MnTeSe4 (C2/m) by r²SCAN+rVV10 -> elastic stiffness C11 39.9 GPa, elastic stiffness C12 14.0 GPa, elastic stiffness C13 30.0 GPa, elastic stiffness C22 101 GPa, elastic stiffness C23 28.4 GPa, elastic stiffness C33 67.1 GPa